Simulation summary

1. Ca2SnSe3 (P-3m1): r²SCAN+rVV10 C11 93.8 GPa, C12 27.3 GPa, C13 38.6 GPa, C33 89.9 GPa, C44 45.2 GPa, C14 14.6 GPa
2. FeNiAs4 (P2/m): r²SCAN max. atomic-sphere spin moment m_s 0.98 μB
3. EuGe3 (P63/mmc, hexagonal): r²SCAN max. atomic-sphere spin moment m_s 6.78 μB
4. Cs2Ca(TeO3)2 (R-3m, rhombohedral): r²SCAN abs(C_Q) for Ca 0.972 MHz, highest Ca NQR frequency 0.208 MHz, zz component of the Te electric-field-gradient tensor in its principal axis system -38.6 ×10²¹ V/m², quadrupole asymmetry parameter for tellurium 0.00, zz component of the O electric-field-gradient tensor in its principal axis system 10.2 ×10²¹ V/m², quadrupole asymmetry parameter for oxygen 0.11
5. Y6Si2BiSe3 (C2/m): r²SCAN+rVV10 interband part of Im ε(ω) at a photon energy of 3 eV 9.2, interband part of Im ε(ω) at a photon energy of 5 eV 7.7
6. MnAu3Zn4 (C2/m, monoclinic): r²SCAN max. atomic-sphere spin moment m_s 3.96 μB
7. C15H12N2O4 (P-1, triclinic): r²SCAN+rVV10 formation enthalpy -0.12 eV atom⁻¹
8. CuSe2 (P63/mmc): r²SCAN L* (CIELAB colour) 77, color coordinate a* -5, CIELAB b* 29, colour coordinate C* (CIELAB) 30
9. YAg2Au4Al (R-3m, rhombohedral): r²SCAN unscreened Drude plasma frequency ħω_p 5.95 eV, minimum unscreened plasma energy over polarizations 5.33 eV, energy of the lowest-lying plasmon 11.40 eV, LSPR quality factor −ε′/ε″ (λ = 633 nm) 0.73, solar absorptance of an opaque sample 28 %, visible light transmittance of a 10 nm film 23 %
10. HfFeB3 (Cmcm): r²SCAN magnitude of the Fe spin magnetic moment with spin-orbit coupling 2.14 μB
11. K2SiS4 (C2/m, monoclinic): r²SCAN+rVV10 mean atomic volume 25.9 Å³ per atom
12. CaBe2Ge2-type LaNi2As2: r²SCAN interband part of Im ε(ω) at a photon energy of 3 eV 10, interband part of Im ε(ω) at a photon energy of 5 eV 7.9